Simulation summary

alumotantite (TaAlO$_{4}$) by r2SCAN → thermal pressure coefficient along the a axis at 300 K 3.5 MPa/K, thermal pressure coefficient along the b axis at 300 K 3.4 MPa/K, compressive thermal stress along c per unit temperature rise in a fixed cell at 300 K 3.5 MPa/K